the aqueous oxidation of the Si-Sn bond of SiF3-SnH3 (a cluster model of SiGeSn) by HO2⁻, 3 further explicit waters, etchant at 1 mol/L, multistep oxidation
functional: r²SCAN-D4/SMD//B3LYP-D4
remark: this method missed its lab check; B3LYP-D4 and ωB97M-V disagree, so the saddle may be misplaced
effective activation Gibbs energy at 25 °C (maximum rise above the lowest preceding minimum, reactants and off-path minima included): 41.9 kJ mol⁻¹
log10(k_Eyring/s⁻¹) per bond at 25 °C with 1 mol/L etchant: 5.4

bare (0001)-oriented ruthenium surface, Si atom (in C2H6ClSi; bonded to 2 C and Cl, and to 2 Ru of the surface) of reacted SiMe2Cl2 (split into C2H6ClSi (on Ru) and Cl (on Ru)), θ = 0.99 nm⁻²
functional: r²SCAN on r²SCAN+rVV10 geometries
remark: other products may be lower
Bader charge on Si in the ground state: 2.08 e
Bader charge of Si with the core hole (hole charge included): 1.14 e
number of electrons gained by the adsorbate on core-hole formation from Bader analysis, which overestimates the charge transfer: 1.12

a free-standing (111) film of 5 cation layers cut from monoclinic (P21/c) HfO2, with 2 H2O taken up on each face per 49 Å² cell
functional: r²SCAN+rVV10
remark: not checked against measurements
longitudinal surface stress along the 7.26 Å edge of the surface cell (negative if compressive): 4.26 N/m
surface stress ⊥ 7.26 Å cell edge (+ tensile, − compressive): 0.70 N/m
magnitude of the surface shear stress along the 7.26 Å cell edge: 0.83 N/m

low-cristobalite SiO₂(101) (single-silanol coverage: 4.9 nm⁻²), loss peak (mostly the O-H stretch of OH bonded to Hf; the lower in wavenumber of 2 such) in the infrared difference spectrum (after less before, reacting groups only, field normal to the surface, 20 cm-1 line width) of the step Hf-O-H* + SiCl4 → Hf-O-SiCl3* + HCl (earlier: HfCl4 binds at O-H and loses Cl as HCl, then H2O replaces the grafted group's Cl with OH, releasing HCl (three times)), slab model with a cell area of 1.6 nm²
functional: r²SCAN+rVV10
remark: not checked against measurements; the product may have lower forms
IIR lost per cell (one line of equal height): 7.3 km/mol

isolated neutral Cu–Bi atom pair, lowest state found, positive when the dipole vector (− to +) points toward Bi
functional: scalar-relativistic r²SCAN
net electric dipole at a pair distance of 1.4 Å: 0.18 D
net electric dipole at a pair distance of 1.5 Å: -0.24 D
net electric dipole at a pair distance of 1.6 Å: -0.58 D
net electric dipole at a pair distance of 1.8 Å: -1.03 D
net electric dipole at a pair distance of 2 Å: -1.25 D
net electric dipole at a pair distance of 2.2 Å: -1.33 D

process CHBr₂(g) + e⁻ → CHBr(g) + Br⁺(g) + 2e⁻
functional: PBE0-D3(BJ)//ωB97X-D3(BJ)
remark: not checked against measurements; a ground state's spin is unsure
thermochemical threshold at 0 K: 15.03 eV

reaction Co(NH₂)₂(g) → Co(NH₂)(g) + NH₂(g)
functional: B2GP-PLYP-D3(BJ)//ωB97X-D3(BJ)
remark: not checked against measurements
0 K bond dissociation energy: 3.76 eV

B3-type ZnO with Be at 50% cation-site occupancy, stress-free, Zn₂₄Be₂₄O₄₈ SQS supercell, one configuration
functional: HSE06 on r²SCAN+rVV10 geometries
remark: not checked against measurements
energy difference from the wurtzite phase, E − E_wurtzite: -9.9 meV per formula unit

an isolated pair of neutral H and Ru atoms, lowest electronic state found, relative to the separate atoms
functional: scalar-relativistic MP2
remark: not checked against measurements
interatomic potential at 1.2 Å: -0.890 eV
interatomic potential at 1.3 Å: -1.906 eV

isolated neutral Si–Ge atom pair, lowest electronic state found, relative to the separated-atom limit
functional: scalar-relativistic LDA
remark: not checked against measurements
interatomic potential at 0.5 Å: 882.1 eV
interatomic potential at 0.6 Å: 504.6 eV
interatomic potential at 0.7 Å: 285.9 eV
interatomic potential at 0.8 Å: 167.2 eV
interatomic potential at 0.9 Å: 102.3 eV
interatomic potential at 1 Å: 64.84 eV

MoO₂F₂ + SiH₄ → Mo(SiH₃O)(OH)F₂ (addition, gas phase)
functional: ωB97X-D3(BJ)
298 K reaction entropy at 1 bar: -97.3 J/(mol K)
reaction zero-point energy change ΔE_ZPE: 11.2 kJ mol⁻¹

threefold-coordinated Si with two C and one N neighbours and an unpaired dangling bond, near the nitrided SiO₂/4H-SiC(11-20) interface, 0.6 Å into the 4H-SiC from interface 2, total charge 0, reaction: Si• + H2O → Si-OH + H
functional: RPBE + transition-state theory with a kT/h prefactor
remark: one path at one site in one model; the bonds that change differ from those named; an end point may not be fully relaxed; not checked against measurements
log10(k_rev/s⁻¹) with zero-point energy correction at 125 °C: 6.2
log10(k_rev/s⁻¹) with zero-point energy correction at 400 °C: 9.1